Simulation summary

At the DFT-HSE06 level, the S_N–C_N pair in cubic BN (space group F4̄3m) (charge +1, spin 1/2, about Cs symmetry, nucleus: B with 3 N at 1.54 to 1.55 Å and 1 C at 1.70 Å, 1.7 Å from the atom with the most spin) (remark: in a test radical the isotropic part was over 25% off the all-electron value) shows an isotropic ¹¹B hyperfine coupling a of 23.7 MHz and an axial ¹¹B hyperfine coupling b (A∥ = a + 2b) of 14.5 MHz.